Computed values

Task: estimate the r2SCAN result for an O atom (bonded to 1 In, 2 Ga and 1 Zn; 3.05 Å from the defect) at an O vacancy holding one H (charge -1; as H on metal; the missing O was bonded to 1 In and 2 Ga; nearest metals Ga at 1.5 Å, Ga at 1.7 Å, In at 2.7 Å, Zn at 3.1 Å and In at 3.5 Å) in amorphous oxide with a metal composition of In:Ga:Zn = 1:3:2 (remark: such values missed their lab check; a learned potential made the glass; metals trap two of the electrons, and in HSE06 such forms are almost never as stable as charge +1; the sign means little, as η is near 1).
Answer: ¹⁷O quadrupolar coupling constant C_Q 3.04 MHz and asymmetry parameter η of the electric field gradient tensor 0.92

Task: estimate the LAK on r2SCAN geometries result for an O atom (bonded to 2 In and 2 Ga at 1.92 to 2.32 Å) in amorphous oxide of In and Ga in the atomic ratio 1:1 (quenched structure 1, no defects) (remark: such values missed their lab check; a learned potential made the glass).
Answer: ¹⁷O quadrupolar coupling constant C_Q 3.34 MHz

Q: What does r2SCAN give for an O atom (bonded to 2 In and 1 Ga; 3.44 Å from the defect) at an O vacancy holding one H (charge +1; as H on metal; the missing O was bonded to 3 In and 1 Ga; nearest metals In at 2.0 Å, Ga at 2.0 Å, In at 2.7 Å, In at 3.3 Å and Ga at 3.6 Å) in amorphous oxide with a metal composition of In:Ga:Zn = 2:1:1 (remark: such values missed their lab check; a learned potential made the glass)?
A: The ¹⁷O quadrupolar coupling constant C_Q is 4.71 MHz and the asymmetry parameter η of the electric field gradient tensor is 0.55.

Task: estimate the HSE06 on r2SCAN geometries result for an O atom (bonded to 2 In and 1 Ga; 2.90 Å from the defect) at interstitial H (charge +1; as a hydroxyl; nearest metals Ga at 2.5 Å, In at 2.7 Å, Ga at 2.9 Å, Ga at 3.2 Å and In at 3.2 Å) in amorphous oxide of In and Ga in the atomic ratio 3:1 (remark: such values missed their lab check; a learned potential made the glass).
Answer: ¹⁷O quadrupolar coupling constant C_Q 5.18 MHz

Task: estimate the r2SCAN result for an O atom (bonded to 2 In and 1 Ga; 2.67 Å from the defect) at an O vacancy holding one H (charge -1; as H on metal; the missing O was bonded to 1 In, 1 Ga and 2 Zn; nearest metals Ga at 1.9 Å, Zn at 2.0 Å, In at 2.2 Å, Zn at 2.7 Å and Ga at 3.5 Å) in amorphous InGaZnO4 of low density (5.53 g/cm³) (remark: such values missed their lab check; a learned potential made the glass; it may ionize in a larger cell; metals trap two of the electrons, and in HSE06 such forms are almost never as stable as charge +1).
Answer: ¹⁷O quadrupolar coupling constant C_Q 4.37 MHz and asymmetry parameter η of the electric field gradient tensor 0.51

Q: What does r2SCAN give for an O atom (bonded to 1 In and 3 Zn; 2.85 Å from the defect) at an O vacancy holding two H (charge 0; as two H on metals; the missing O was bonded to 2 In and 2 Zn; nearest metals Zn at 1.9 Å, In at 2.1 Å, In at 2.2 Å, Zn at 3.0 Å and Zn at 3.3 Å) in amorphous oxide of In and Zn in the atomic ratio 1:2 (remark: such values missed their lab check; a learned potential made the glass)?
A: The ¹⁷O quadrupolar coupling constant C_Q is 2.28 MHz and the asymmetry parameter η of the electric field gradient tensor is 0.35.

Q: What does r2SCAN give for an O atom (bonded to 2 In and 1 Ga at 1.86 to 2.16 Å) in amorphous oxide with a metal composition of In:Ga:Zn = 2:2:1 (quenched structure 2, no defects) (remark: such values missed their lab check; a learned potential made the glass)?
A: The ¹⁷O quadrupolar coupling constant C_Q is 4.43 MHz and the asymmetry parameter η of the electric field gradient tensor is 0.67.

Task: estimate the r2SCAN result for an O atom (bonded to 1 In and 2 Zn; 3.02 Å from the defect) at an O vacancy holding one H (charge +1; as H on metal; the missing O was bonded to 1 In, 1 Ga and 2 Zn; nearest metals Zn at 1.8 Å, Zn at 2.1 Å, In at 2.5 Å, Ga at 2.9 Å and Zn at 3.4 Å) in amorphous oxide with a metal composition of In:Ga:Zn = 4:2:3 (remark: such values missed their lab check; a learned potential made the glass; the sign means little, as η is near 1).
Answer: ¹⁷O quadrupolar coupling constant C_Q 4.37 MHz and asymmetry parameter η of the electric field gradient tensor 0.91

Q: What does r2SCAN give for an O atom (bonded to 1 In, 1 Ga and 2 Zn; 3.98 Å from the defect) at an O vacancy holding one H (charge -1; as H on metal; the missing O was bonded to 1 In and 2 Ga; nearest metals Ga at 2.0 Å, In at 2.1 Å, Ga at 2.2 Å, Ga at 2.6 Å and Ga at 3.4 Å) in amorphous In-Ga-Zn oxide (In:Ga:Zn = 2:3:1) (remark: such values missed their lab check; a learned potential made the glass; it may ionize in a larger cell; metals trap two of the electrons, and in HSE06 such forms are almost never as stable as charge +1; the sign means little, as η is near 1)?
A: The ¹⁷O quadrupolar coupling constant C_Q is 3.00 MHz and the asymmetry parameter η of the electric field gradient tensor is 0.98.

Task: estimate the r2SCAN result for an O atom (bonded to 1 In, 1 Ga and 1 Zn at 1.84 to 2.09 Å) in amorphous In-Ga-Zn oxide (In:Ga:Zn = 1:1:2) (defect-free, quenched sample 1) (remark: such values missed their lab check; a learned potential made the glass).
Answer: ¹⁷O quadrupolar coupling constant C_Q 5.93 MHz and asymmetry parameter η of the electric field gradient tensor 0.09

Q: What does r2SCAN give for an O atom (bonded to 2 In and 2 Zn; 3.92 Å from the defect) at interstitial H (charge +1; as a hydroxyl; nearest metals Zn at 2.4 Å, In at 2.6 Å, Ga at 2.7 Å, In at 3.1 Å and In at 3.1 Å) in amorphous oxide with a metal composition of In:Ga:Zn = 3:1:1 (remark: such values missed their lab check; a learned potential made the glass)?
A: The ¹⁷O quadrupolar coupling constant C_Q is 2.20 MHz and the asymmetry parameter η of the electric field gradient tensor is 0.70.

Q: What does HSE06 on r2SCAN geometries give for an O atom (bonded to 1 Ga and 2 Zn; 3.73 Å from the defect) at interstitial H (charge -1; as a hydroxyl; nearest metals Ga at 2.2 Å, Ga at 2.4 Å, Zn at 2.4 Å, Zn at 2.6 Å and Zn at 2.7 Å) in amorphous oxide of Ga and Zn in the atomic ratio 1:1 (remark: such values missed their lab check; a learned potential made the glass; metals trap two of the electrons, and in HSE06 such forms are almost never as stable as charge +1; includes a lasting rearrangement of the glass)?
A: The ¹⁷O quadrupolar coupling constant C_Q is 5.01 MHz.

Q: What does HSE06 on r2SCAN geometries give for an O atom (bonded to 2 Ga and 1 Zn; 3.30 Å from the defect) at an O vacancy (charge 0; the missing O was bonded to 3 Ga; nearest metals Ga at 1.5 Å, Ga at 1.7 Å, Ga at 2.6 Å, Ga at 3.4 Å and Zn at 3.4 Å) in amorphous oxide with a metal composition of In:Ga:Zn = 1:2:1 (remark: such values missed their lab check; a learned potential made the glass)?
A: The ¹⁷O quadrupolar coupling constant C_Q is 3.45 MHz.

Task: estimate the HSE06 on r2SCAN geometries result for an O atom (neighbours Zn at 1.93 Å (which has 4 O), In at 2.07 Å (5 O), In at 2.16 Å (5 O); 2.56 Å from the defect) at interstitial H (charge -1; as H on metal; nearest metals In at 1.9 Å, Zn at 2.0 Å, In at 2.0 Å, Ga at 3.2 Å and In at 3.5 Å) in amorphous oxide with a metal composition of In:Ga:Zn = 4:1:1 (remark: such values missed their lab check; a learned potential made the glass; usually not the lowest form at this charge; the sign means little, as η is near 1).
Answer: ¹⁷O quadrupolar coupling constant C_Q 3.21 MHz and asymmetry parameter η of the electric field gradient tensor 0.87

Q: What does LAK on r2SCAN geometries give for an O atom (bonded to 1 In, 1 Ga and 1 Zn; 2.95 Å from the defect) at an O vacancy holding one H (charge -1; as H on metal; the missing O was bonded to 1 In and 2 Zn; nearest metals Zn at 1.9 Å, Zn at 1.9 Å, In at 2.5 Å, Zn at 3.0 Å and Ga at 3.1 Å) in amorphous oxide with a metal composition of In:Ga:Zn = 1:1:4 (remark: such values missed their lab check; a learned potential made the glass; metals trap two of the electrons, and in HSE06 such forms are almost never as stable as charge +1; includes a lasting rearrangement of the glass)?
A: The ¹⁷O quadrupolar coupling constant C_Q is 4.95 MHz.

Task: estimate the r2SCAN result for an O atom (bonded to 1 In and 3 Zn at 1.93 to 2.11 Å) in amorphous oxide of In and Zn in the atomic ratio 1:3 (quenched structure 1, no defects) (remark: such values missed their lab check; a learned potential made the glass).
Answer: ¹⁷O quadrupolar coupling constant C_Q 4.54 MHz and asymmetry parameter η of the electric field gradient tensor 0.12